The neutral As_Pd defect (site 3 of 3) in La2Pd4As3Te (P-4m2, #115) (30-atom cell, from the pure elements) was studied in r2SCAN+SOC (remark: doubtful: it includes the strain energy of another functional's geometry), where its formation enthalpy equals 1.51 eV.

Within r2SCAN, τ-MnAl (P4/mmm, #123) is found to have a unit-cell parameter a of 2.714 Å, a lattice constant c of 3.653 Å, a ρ_calc of 5.055 g/cm3, a mean distance to the closest neighbouring atom of 2.649 Å and an avg. distance from Al to its 12 NNs of 2.671 Å. When it is measured, a = 2.77, c = 3.54 Å (τ, tetragonally distorted CsCl type). When MnAl (τ (L1_0), P4/mmm) is measured, the density is 5.2 g/cm³.

The neutral V_Sr defect (site 2 of 2) in Sr2Au3Ag intermetallic (Cm, #8) (24-atom cell) was studied in r2SCAN, where its N(E) within ~0.4 eV of EF equals 0.283 states/eV per atom.

Within HSE06, the Se_O defect (site 1 of 2) in BaRh4O8 (barium rhodium oxide) (R-3m, #166) (1 in 16) is found to have a computed largest Eg near the Fermi energy of 1.808 eV and a computed ε(lowest unoccupied) − ε(highest occupied) of 0.065 eV.

The (010) surface of InGaAlSb3 (Amm2) (8.7 Å film) was studied in HSE06, where its work function φ equals 4.46 eV.

Within MS-B86bl, the neutral V_At defect (site 2 of 2) in BiAt (C2/m, #12) (24-atom cell) is found to have a computed largest Eg near the Fermi energy of 0.220 eV and a computed ε(lowest unoccupied) − ε(highest occupied) of 0.000 eV.

Within r2SCAN+rVV10, the Fe_Sn defect in Sc2TiSnN (scandium titanium tin nitride) (P4/mmm, #123) (25% Fe) is found to have a N(E) within ~0.4 eV of EF of 0.594 states/eV per atom.

Within r2SCAN, the (100) surface of PtPd6Ag2 (C2/m) (8.3 Å film) is found to have a N(E) within ~0.2 eV of EF of 1.407 states/eV per atom.